Simulation summary

Within r2SCAN+rVV10, the reaction Cl* + H* → HCl(g) (recombinative desorption) at neighbouring atoms of two dimers in one row (Si-Cl and Si-H) on otherwise bare Si(001)-(2×1) with one C atom immediately beneath the site (2.36 nm² slab cell) (remark: this method missed its lab check on barriers; a bare dimer is flat rather than buckled in some state; a state with two lone dangling bonds may have a lower, spin-polarized form) is found to have an activation barrier of 2.84 eV and an overall barrier (largest rise from any state to a later one, desorption included) of 3.15 eV.
Within HSE06-D3(BJ)//r2SCAN+rVV10 with a ωB97M-V cluster correction, the etch step (*Ge)2(*GeH)GeH + H2O(g) → (*Ge)2(*GeH)Ge(OH) + H2(g) (H2O replacing H) on Ge(100)-(2×1), with one H on each dimer atom (1.28 nm² cell) (remark: r2SCAN+rVV10 missed its lab check on barriers) is found to have an activation barrier (from the adsorbed state) of 2.09 eV, a transition-state energy (relative to the separated reactants) of 1.86 eV, a reverse barrier (from the adsorbed products) of 1.85 eV and an overall barrier (largest rise from any state to a later one, desorption included) of 2.09 eV.
The etch step (*Si)2(*SiH)Si(OH) + H2O(g) + H2O(g) → (*Si)2Si(OH)2 + *SiH2 + H2O(g) (H2O breaking the Si-Si dimer bond, with a second H2O as the proton's relay) on Si(100)-(2×1) with one OH and one H on each dimer, all OH on the same side of the dimer row (lateral cell area of 1.18 nm²) was studied in rev-vdW-DF2//r2SCAN+rVV10 (remark: r2SCAN+rVV10 missed its lab check on barriers; a higher saddle may lie on the way), where its activation barrier (from the adsorbed state) equals 1.67 eV, its transition-state energy (relative to the separated reactants) equals 0.35 eV and its reverse barrier (from the adsorbed products) equals 1.56 eV.
Within ωB97M-V//r2SCAN+rVV10, the reaction O-H* + SiMe(NMe2)3 → O-SiMe(NMe2)2* + HNMe2 (SiMe(NMe2)3 = tris(dimethylamino)(methyl)silane) on amorphous SiO2 with 4.1×10¹⁴ OH/cm² (lateral cell area: 1.45 nm²) (remark: r2SCAN+rVV10 missed its lab check on barriers; one patch of a glass that a learned potential made; the slab has a lower form) is found to have an activation barrier (from the adsorbed state) of 0.65 eV, a transition-state energy (relative to the separated reactants) of -0.56 eV and a largest barrier from a minimum on the path itself of 0.83 eV.
The reaction O-H* + MoCp2H2 → O-MoH(C5H5)2* + H2 (MoCp2H2 = bis(cyclopentadienyl)dihydridomolybdenum) on amorphous Al2O3 with 7.2×10¹⁴ OH/cm² (lateral cell area: 1.11 nm²) was studied in optB88-vdW//r2SCAN+rVV10 (remark: r2SCAN+rVV10 missed its lab check on barriers; one patch of a glass that a learned potential made; the slab has a lower form), where its activation barrier (from the adsorbed state) equals 2.41 eV and its transition-state energy (relative to the separated reactants) equals 1.15 eV.
The reaction N-H* + HfCp(NMe2)3 → N-Hf(C5H5)(NMe2)2* + HNMe2 (HfCp(NMe2)3 = (cyclopentadienyl)tris(dimethylamido)hafnium) on a-Si3N4 with 4.3 F/nm² and 4.3 NH/nm² (lateral cell area: 1.16 nm²) was studied in HSE06-D3(BJ)//r2SCAN+rVV10 (remark: r2SCAN+rVV10 missed its lab check on barriers; crowded by its periodic images; its edge-sharing tetrahedra may be unusually reactive; one patch of a glass that a learned potential made; other bonds change too; the adsorbed molecule has a nearly broken bond; the slab has a lower form), where its activation barrier (from the adsorbed state) equals 0.64 eV.
The ligand transfer O* + COCl2 → O-COCl* + Cl*, which hands Cl to a top Hf atom (originally bonded to 5 O) on bare amorphous HfO2 (1.19 nm² cell) was studied in HSE06-D3(BJ)//r2SCAN+rVV10 (remark: not checked against measurements; one patch of a glass that a learned potential made), where its activation barrier (from the adsorbed state) equals 0.47 eV, its transition-state energy (relative to the separated reactants) equals -0.63 eV and its reverse barrier equals 2.77 eV.
Within rev-vdW-DF2//r2SCAN+rVV10, the etch step (*Si)2(*SiH)Ge(OH) + H2O(g) + H2O(g) → (*Si)(*SiH)Ge(OH)2 + *SiH + H2O(g) (H2O breaking the Ge-Si back bond, with a second H2O as the proton's relay) on Si0.5Ge0.5(100)-(2×1), with one H on each dimer atom (at the Ge that starts bonded to O at 1.81, Si at 2.40, Si at 2.41 and Si at 2.46 Å, whose 2.41 Å bond breaks, 1.22 nm² cell) (remark: r2SCAN+rVV10 missed its lab check on barriers; one random arrangement of the alloy) is found to have an activation barrier (from the adsorbed state) of 1.94 eV, a transition-state energy (relative to the separated reactants) of 1.04 eV and a reverse barrier (from the adsorbed products) of 1.17 eV.
Within rev-vdW-DF2//r2SCAN+rVV10, the reaction C2H5O* + H2 → EtOH + H* at a full inhibitor layer of ethanol (bound by EtOH → C2H5O* + ½ H2; 5.7 per nm²) on clean (0001) surface of ruthenium (lateral cell area: 1.57 nm²) (remark: r2SCAN+rVV10 missed its lab check on layers' densities and losses; a barrierless path may exist; a higher saddle may lie on the way; includes a rearrangement of the surface; the adsorbed molecule has a nearly broken bond) is found to have an activation barrier (from the adsorbed state) of 0.22 eV.
The reaction NH3(g) → NH2* + H* (dissociative adsorption; NH2 goes to the Ga atom and H to the N atom) at two bonded surface atoms (bare Ga and bare N) on clean GaN(10-10) surface with one substitutional indium atom at the nearest like top-layer site not directly bonded to the reacting site (1.32 nm² slab cell) was studied in r2SCAN+rVV10 (remark: this method missed its lab check on barriers; the adsorbed state is at another site), where its activation barrier (from the adsorbed state) equals 0.93 eV.
The reaction H2O(g) + H* → OH* + H2(g) (exchange with a surface group; the molecule's H atom bonds to the surface group's H atom, and the rest of the molecule stays on the surface) at a surface Ga atom on GaN(0001):H (0.75 ML H coverage, 1.05 nm² surface cell) was studied in ωB97M-V//r2SCAN+rVV10 (remark: not checked against measurements; a higher saddle may lie on the way; the saddle covers only part of the step), where its activation barrier (from the adsorbed state) equals 1.00 eV, its transition-state energy (relative to the separated reactants) equals -0.40 eV and its reverse barrier (from the adsorbed products) equals 0.22 eV.
The reaction WCl5 → WCl4* + Cl* (with one of the surface's O pulled off it and onto the W, so that the unit has no bond to the surface) on Cu2O(100) with 5.6 bridging OH per nm² (a model of copper's native oxide) (1.43 nm² cell) was studied in optB88-vdW//r2SCAN+rVV10 (remark: r2SCAN+rVV10 missed its lab check on barriers; a lower path may exist; a lower, reacted state exists; an electron probably moves on adsorption; includes a rearrangement of the surface), where its activation barrier (from the adsorbed state) equals 0.24 eV.
The reaction O-H* + HfCp(NMe2)3 → O-Hf(C5H5)(NMe2)2* + HNMe2 (HfCp(NMe2)3 = (cyclopentadienyl)tris(dimethylamido)hafnium) on a-Si2N2O surface with 1.7 NH2 nm⁻², 3.4 OH nm⁻² and 3.4 NH nm⁻² (lateral cell area: 1.18 nm²) was studied in ωB97M-V//r2SCAN+rVV10 (remark: r2SCAN+rVV10 missed its lab check on barriers; its edge-sharing tetrahedra may be unusually reactive; one patch of a glass that a learned potential made; the slab has a lower form), where its activation barrier (from the adsorbed state) equals 0.14 eV and its transition-state energy (relative to the separated reactants) equals -0.89 eV.